Simulation summary

| Crystal | Space group | System | Theory | Remark | Surface energy [J/m2] | observed |
|---|---|---|---|---|---|---|
| normal spinel magnesium aluminate | - | (100) surface | r²SCAN | may be polar | 2.47 | MgAl2O4 (spinel, Fd-3m): mean surface energy = 1.8 J/m² (surface enthalpy, derived indirectly, oxide melt solution calorimetry) |
| 1T-titanium diselenide | P-3m1 | (0001) surface | r2SCAN+D4 | - | 0.15 | - |